Calculated properties

orthorhombic ordered Ba₀.₅Ca₀.₅TiO₃ (Amm2) by DFT-PBEsol (remark: without LO-TO splitting) → highest-frequency Γ mode without LO–TO splitting 757 cm^-1